Calculations on the band of the Mg-O stretch of OH2 bonded to Mg (one mode per cell) at the reacting site before the step Mg-O-H* + Hf(NMe2)4 → Mg-O-Hf(NMe2)3* + HNMe2 (earlier: MgCp2 binds at O-H and loses Cp as CpH, then H2O replaces the grafted group's Cp with OH, releasing CpH) on hydroxylated α-cristobalite SiO2(101) (single silanols, 4.9 OH/nm²) (1.6 nm² cell) with PBEsol (remark: other bonds also changed, which the equation doesn't show) yield a mean length of the stretching bonds of 1.995 Å.